First-principles data

Calculations on a (11-20)-oriented surface of trigonal Rb2LiIrH6 (P-3m1, No. 164) (11.8-Å-thick slab) with HSEsol+SOC (remark: doubtful: it includes the strain energy of another functional's geometry) yield a specific surface energy of 0.3 J m-2.
With MACE-MPA-0 (machine-learned potential), we obtain for a (010)-oriented surface of cotunnite-type manganese(II) fluoride (10.5-Å-thick slab) (remark: not the ground state; doubtful: the cells may differ in a second way, such as a distortion that only some of them made, so their differences needn't come from the stated change) a specific surface energy of 0.1 J m-2.
With DFT (PBEsol), we obtain for a (10-11)-oriented surface of rhombohedral Ta6NbCo6 (R-3m, No. 166) (12.6-Å-thick slab) a specific surface energy of 3.3 J m-2.
With CHGNet 0.3.0 (machine-learned potential), we obtain for the (010) surface of SrMn2F6 (C2/m) (8.1 Å film) (remark: not the ground state) a specific surface energy of 0.3 J m-2.
Calculations on a (100)-oriented surface of CaBe2Ge2-type CeNi2As2 (6.3-Å-thick slab) with DFT (PBEsol) yield a specific surface energy of 1.2 J m-2.
Calculations on the (0001) surface of Ba3RuN3 (P63/m) (5.5 Å film) with HISS (remark: doubtful: it includes the strain energy of another functional's geometry) yield a specific surface energy of 0.5 J m-2.
Calculations on a (100)-oriented surface of tetragonal GdIr2Si2 (I4/mmm, No. 139) (8.1-Å-thick slab) with SevenNet-0 (machine-learned potential) (remark: not the ground state) yield a specific surface energy of 1.5 J m-2.
Calculations on a (11-20)-oriented surface of rhombohedral ordered In0.5Ga0.5O (R-3m, No. 166) (7.5-Å-thick slab) with DFT (LDA) (remark: doubtful: it includes the strain energy of another functional's geometry) yield a specific surface energy of 1.5 J m-2.